[r2SCAN+U] MnO2V [R-3m]: bulk elastic modulus = 173 GPa
[r2SCAN+rVV10] AgInSe4Zn2 [P-3m1]: bulk elastic modulus = 68 GPa
[r2SCAN+U] FeCrO3 [R-3]: bulk elastic modulus = 222 GPa
[r2SCAN] AlFeH6Na [F-43m]: bulk elastic modulus = 76 GPa
[r2SCAN] CmFe3Si2 [P6/mmm]: bulk elastic modulus = 132 GPa
[r2SCAN] CrGeRh [P-62m]: bulk elastic modulus = 161 GPa
[r2SCAN+U] Co2Mn2O10PV [C2]: bulk elastic modulus = 127 GPa
[r2SCAN] Al2O6W [P-31m]: bulk elastic modulus = 270 GPa
[r2SCAN] NiIr3Sb12 [R-3]: bulk elastic modulus = 99 GPa
[r2SCAN+rVV10] Au2S4Sn3 [R-3m]: bulk elastic modulus = 70 GPa
[r2SCAN+rVV10] Sc2O2(SeO3) [P-1], no spin: bulk elastic modulus = 51 GPa
[r2SCAN] MnPtSb [F-43m]: bulk elastic modulus = 118 GPa